Calculated properties

Crystal	Symmetry	System	Method	HSE06 band gap of the band structure used (negative for band overlap) [eV]
YHPo	P-6m2	temperature: 300, bands: hse06, doping: 19	r2SCAN's bands fitted to HSE06's (without spin-orbit coupling)	2.01